DFT results

At the PET-OMat-S (machine-learned potential) level, Ru3Co4Ag (Cm) (remark: without LO-TO splitting) shows a highest optical phonon frequency at Γ of 288 cm⁻¹.

According to rVV10, neon (Im-3m) (remark: doubtful: two programs disagree under rVV10) has a cell volume per atom of 16.9 Å³/atom.